Computed values

Formula; Space group; Case; Method; Calculated largest eigenvalue gap in the neighborhood of the Fermi level [eV]; Calculated occupied-unoccupied gap [eV]; experiment
Al2BaS4; No. 125; -; PBE0-1/3; 6.264; 6.264; Al2BaS4 (cubic, Pa-3): band gap 4.1 eV
monoclinic Ga2S3; -; substitutional Na on the Ga site (Na_Ga) (site 1 of 2), 25% Na; HSE06 hybrid DFT; 3.344; 3.344; undoped Ga2S3 (Cc): band gap 2.8 eV
kyanite (Al2SiO5); -; -; WC; 5.712; 5.712; band gap 9.4 eV (kyanite, 300 K, normal-incidence specular reflectance)
Sr8BaAs6; No. 148; -; DD-PBE0; 1.147; 1.147; -
MgCdZn2O4; I-4; -; HSE12s; 2.839; 2.839; -
ZnC2O4; P21/c; -; HSE06+D3(BJ); 5.157; 5.157; -
GaInScN3; No. 9; substitutional Y on the Sc site (Y_Sc), 1 in 6; PBE0-1/3; 4.536; 4.536; -
sinoite (Si2N2O); -; substitutional Sn on the Si site (Sn_Si), 1 in 16; HSE06 hybrid DFT; 5.619; 5.619; -